| Crystal | Space group | System | Functional | Remark | Result |
|---|---|---|---|---|---|
| rock-salt LuSe | Fm-3m | - | LDA | - | calculated bandgap 0.00 eV |
| TaNbO$_4$ | Pmmm | - | vdW-DF-C09 | - | density of electronic states g(E) within roughly 0.4 eV on either side of the Fermi level 0.414 states/eV per atom |
| RuNiAl$_2$ | P4mm | +1% [001] uniaxial strain | PBE | - | average strain perpendicular to the loading direction -0.284 % |
| ZrWSe$_4$ | P2/m | - | GFN1-xTB (tight binding) | doubtful: it relaxed to a cell whose proportions differ from the given one's by over 8% | density of electronic states g(E) within roughly 0.2 eV on either side of the Fermi level 0.839 states/eV per atom; G$_{VRH}$ 19.13 GPa; Young's modulus (Voigt–Reuss–Hill average) 49.41 GPa |